Sn4SiCGe4 (P1) was studied in PET-OMAD-S (machine-learned potential), where its enthalpy of formation equals 0.2 eV atom⁻¹.
Within MACE-MPA-0 (machine-learned potential), Co2AuAl4 (Imm2) (remark: doubtful: it relaxed to a cell whose proportions differ from the given one's by over 8%) is found to have an average volume per atom of 14 Å³ per atom.
Zr2InGe (P4/mmm) was studied in r2SCAN meta-GGA, where its average volume per atom equals 20 Å³ per atom.
VTe2 (R3m) was studied in DFT-LDA (remark: doubtful: differences from other cells or methods may come from unequal k-meshes, smearings or other settings), where its mean density of states in a window of roughly ±0.2 eV centred on EF equals 0.764 states/eV per atom, its spin polarisation near the Fermi level equals -23.66 % and its largest local magnetic moment (spin contribution) equals 0.593 Bohr magnetons.
MoAu5 (P-62m) was studied in r2SCAN meta-GGA, where its mean density of states in a window of roughly ±0.2 eV centred on EF equals 0.406 states/eV per atom, its spin polarisation near the Fermi level equals 7.35 %, its VRH shear modulus G equals 43.31 GPa, its Hill Young's modulus EH equals 119.6 GPa, its elastic tensor component C11 equals 247.2 GPa and its elastic tensor component C12 equals 147.7 GPa.
Within r2SCAN meta-GGA, ZrNiSi3 (Cmmm) (at 6 GPa) is found to have a mean density of states in a window of roughly ±0.2 eV centred on EF of 0.195 states/eV per atom.
Within DFT-LDA, 1T-ZrTe2 (P-3m1) is found to have a mean density of states in a window of roughly ±0.2 eV centred on EF of 0.331 states/eV per atom and a mean Fermi velocity ⟨vF⟩ of 4.372 10⁵ m/s.
MnFe3Co3Pt (P4mm) (under biaxial strain of -3% in the (001) plane, other dimensions fixed) was studied in DFT-LDA (remark: not the ground state; doubtful), where its energy relative to the unstrained structure equals 38.96 meV per atom and its average in-plane stress (σxx + σyy)/2 (tensile > 0) equals -21.23 GPa.